Calculations on HfCp2Cl2 adsorbed on bare Ru(0001) (undissociated, 0.99 molecules/nm²) with r2SCAN+rVV10 (remark: partly dissociated, with a bond stretched by over 18%) yield a Bader charge on the adsorbate (net, positive for electron loss) of -0.42 e and a change in work function on adsorption (ΔΦ) of -1.28 eV.

With rev-vdW-DF2, we obtain for Rh(acac)(cod) adsorbed on Rh(211) precovered with 1.1 acac per nm² (1.78 nm² cell, acac: acetylacetonate, cod: 1,5-cyclooctadiene) a Bader charge on the adsorbate (net) of -0.41 e, a ΔΦ_ads of -0.66 eV and a harmonic ν_max of the adsorbate of 3088 cm-1.

Calculations on atomic I adsorbed on Si-terminated Mo3Si(110) precovered with 3.0 CO per nm² (1.35 nm² cell) with rev-vdW-DF2 yield a Bader charge on the adsorbate (net) of -0.34 e, a ΔΦ_ads of 0.02 eV and a harmonic ν_max of the adsorbate of 109 cm-1.

With rev-vdW-DF2, we obtain for Ir(CO) on Ir(100) a Bader charge on the adsorbate (net) of -0.02 e, a work function change upon adsorption at one adsorbate per 1.19 nm² of -0.01 eV and a harmonic ν_max of the adsorbate of 1977 cm-1.

With r2SCAN+rVV10, we obtain for acetone adsorbed on Si(111), with one H on each top Si atom (coverage 0.87 per nm², intact) (remark: at best metastable, as a reacted form is lower in r2SCAN+rVV10) a Bader charge on the adsorbate (net, positive for electron loss) of -0.01 e and a ΔE_vac on adsorption of -0.41 eV.

Calculations on SiH₃N(CH₃)₂ on Ni/Si-terminated NiSi(111) with 1.9 Me-amd nm⁻² preadsorbed (1.54 nm² cell, Me-amd: N,N'-dimethylacetamidinate) with rev-vdW-DF2 (remark: the layer rearranges into a higher form than its reference, and a lower one may exist; an adsorbed state may be short-lived; the search may have missed a lower arrangement of the layer) yield a Bader charge on the adsorbate (net) of -0.65 e, a ΔΦ_ads of -0.48 eV and a harmonic ν_max of the adsorbate of 3004 cm-1.

With r2SCAN+rVV10, we obtain for Ru(EtCp)2 adsorbed on fluorinated rutile SnO2(110), with 4.7 terminal F and 4.7 bridging F per nm² (undissociated, 0.78 molecules/nm²) (remark: the gap nearly closes, so it's sensitive to the cell and method) a Bader charge on the adsorbate (net, positive for electron loss) of 0.98 e, a ΔE_vac on adsorption of -3.61 eV and a size of the Hirshfeld-partitioned spin moment on the adsorbed species of 0.96 Bohr magnetons.

With rev-vdW-DF2, we obtain for TaBr₅ adsorbed on the CH₃-precovered Al-terminated Al₃Ta(110) surface (7.2 CH₃/nm²) (1.4 nm² of surface per periodic cell) (remark: an adsorbed state may be short-lived; the layer has a lower arrangement that the search missed) a Bader charge on the adsorbate (net) of -0.06 e, a ΔΦ_ads of -0.10 eV and a harmonic ν_max of the adsorbate of 272 cm-1.

With r2SCAN+rVV10, we obtain for Ru(EtCp)2 adsorbed on bare TiN(111), ending in Ti (coverage 0.68 per nm², intact) (remark: the program warned about an electronic state; partly dissociated, with a bond stretched by over 18%; may include a change of the slab's magnetic state; the slab's magnetism is unchecked; the slab's magnetism is probably much exaggerated; at best metastable, as a reacted form is lower in r2SCAN+rVV10) a Bader charge on the adsorbate (net, positive for electron loss) of -4.34 e, a change in work function on adsorption (ΔΦ) of -1.20 eV and a size of the Hirshfeld-partitioned spin moment on the adsorbed species of 0.12 Bohr magnetons.

With rev-vdW-DF2, we obtain for adsorbed PF₃ on the Ni-terminated δ-phase Ni₂Si(100) slab (lattice parameters b < a < c) with a preadsorbed SiCl coverage of 8.6 nm⁻² (1.05 nm² of surface per periodic cell) (remark: the layer rearranges into a lower form than its reference) a Bader charge on the adsorbate (net) of -0.01 e, a ΔΦ_ads of -0.34 eV and a harmonic ν_max of the adsorbate of 830 cm-1.

Calculations on MoF₆* on Al-precovered Mo(321), 5.4 Al nm⁻² (1.11 nm² of surface per periodic cell) with rev-vdW-DF2 yield a Bader charge on the adsorbate (net) of -2.41 e, a ΔΦ_ads of 0.96 eV and a harmonic ν_max of the adsorbate of 592 cm-1.

With rev-vdW-DF2, we obtain for atomic O on tetragonal-phase WSi₂(112), Si termination, precovered by 12.9 O per nm² (1.24 nm² of surface per periodic cell) (remark: the surface itself rearranges; the layer rearranges into a higher form than its reference, and a lower one may exist; may include a further rebuilding of the surface) a Bader charge on the adsorbate (net) of -1.62 e, a ΔΦ_ads of 0.08 eV and a harmonic ν_max of the adsorbate of 801 cm-1.

With rev-vdW-DF2, we obtain for Co(iPr-dad)2 adsorbed on Co/Si-terminated CoSi(100) precovered with 10.2 H per nm² (1.56 nm² cell, iPr-dad: 1,4-diisopropyl-1,4-diazabutadiene) a Bader charge on the adsorbate (net) of 0.38 e, a ΔΦ_ads of -1.33 eV and a harmonic ν_max of the adsorbate of 3095 cm-1.

Calculations on O₃/α-cristobalite SiO₂(101) with 4.9 OCH₃ nm⁻² (undissociated, 0.61 molecules/nm²) with r2SCAN+rVV10 (remark: at best metastable, as a reacted form is lower in r2SCAN+rVV10) yield a Bader charge on the adsorbate (net, positive for electron loss) of -0.08 e and a ΔE_vac on adsorption of 0.02 eV.

Calculations on adsorbed SiH₃SiH₂SiH₂ on the Si-terminated (111) surface of C54-phase TiSi₂ at a CH₃CH(CH₃)O precoverage of 4.4 nm⁻² (1.36 nm² of surface per periodic cell) with rev-vdW-DF2 (remark: the surface itself rearranges; the layer rearranges into a higher form than its reference, and a lower one may exist; the layer has a lower arrangement that the search missed; the search may have missed a lower arrangement of the layer) yield a Bader charge on the adsorbate (net) of -0.19 e, a ΔΦ_ads of 0.37 eV and a harmonic ν_max of the adsorbate of 2152 cm-1.

Calculations on Si2Cl6 adsorbed on Si-terminated tetragonal MoSi2(112) precovered with 16.9 Si per nm² (1.24 nm² cell) with rev-vdW-DF2 (remark: the surface itself rearranges; the layer rearranges into a lower form than its reference; the layer has a lower arrangement that the search missed) yield a Bader charge on the adsorbate (net) of -0.10 e, a ΔΦ_ads of 0.01 eV and a harmonic ν_max of the adsorbate of 575 cm-1.

Calculations on SiH2Cl2 adsorbed on Si-terminated NbSi2(10-12) precovered with 16.3 F per nm² (1.53 nm² cell) with rev-vdW-DF2 (remark: the surface itself rearranges; the layer rearranges into a lower form than its reference; it may split as it lands; may include a further rebuilding of the surface) yield a Bader charge on the adsorbate (net) of 0.10 e, a ΔΦ_ads of -0.27 eV and a harmonic ν_max of the adsorbate of 2228 cm-1.

With r2SCAN+rVV10, we obtain for H₂/GaN(0001) with OH and H₂O on the top-layer Ga atoms in a 3:1 ratio (undissociated, 0.95 molecules/nm²) (remark: the slab has an unscreened polarization field; the surface is metastable, as it has a lower form) a Bader charge on the adsorbate (net, positive for electron loss) of 0.00 e and a ΔE_vac on adsorption of 0.00 eV.

Calculations on WF6 adsorbed on β-Si3N4(0001) with 6.0 Si-H and 6.0 NH per nm² (coverage 0.67 per nm², intact) with r2SCAN+rVV10 (remark: the gap nearly closes, so it's sensitive to the cell and method) yield a Bader charge on the adsorbate (net, positive for electron loss) of -0.06 e and a ΔE_vac on adsorption of 0.09 eV.